Calculated properties

| Compound | Symmetry | System | expt. | Method | Result |
|---|---|---|---|---|---|
| VNi<sub>5</sub>Ge<sub>3</sub> | P6<sub>3</sub>/mcm | - | - | r²SCAN | formation energy -0.27 eV/atom |
| Rb<sub>2</sub>Pt<sub>2</sub>In | Immm | - | - | r2SCAN+rVV10 | shear modulus 19 GPa; E 51 GPa |
| ZnTa<sub>2</sub>O<sub>6</sub> (0001) | P321 | - | - | r²SCAN | surface energy per unit area 0.93 J/m² |
| NaReN2 | P63/mmc | (0001) surface | - | r2SCAN+rVV10 | E<sub>vac</sub> − E<sub>VBM</sub> 2.57 eV |
| TiIrSi | F-43m | - | - | r²SCAN | V/N 16.6 Å³/atom |
| Ca2BiNbO6 | R3 | - | - | r²SCAN | density ρ 5.67 g/cc; E<sub>hull</sub> (compound itself excluded from the hull) 42 meV atom⁻¹; cohesive energy 5.70 eV/atom |
| fluorite-type PtGa<sub>2</sub> (111) | - | sites: 2 | - | RPA, on RPBE's structures | H adsorption energy (RPA) 0.01 eV; ΔE<sub>ads</sub> of CO at the RPA level -0.29 eV; adsorption energy difference (H minus CO) in the random phase approximation 0.30 eV |
| monoclinic NiP<sub>2</sub> | C2/c | - | optical gap = 0.73 eV (298 K) | HSE | computed minimum direct energy gap 1.44 eV |
| Sc5MgAl4 | P4/mmm | - | - | r²SCAN | formation energy -0.39 eV/atom |
| sulvanite-type Cu3VTe4 | P-43m | - | - | r2SCAN+rVV10 | density ρ 6.23 g/cc; E<sub>hull</sub> (compound itself excluded from the hull) -28 meV atom⁻¹; cohesive energy 3.68 eV/atom |
| Mg<sub>2</sub>Ti<sub>3</sub>N<sub>2</sub> | P6<sub>3</sub>/mmc | - | - | r²SCAN | shear modulus 73 GPa; E 180 GPa |
| Mg2NiRhAs2 | Pmn21 | - | - | r²SCAN | formation energy -0.55 eV/atom |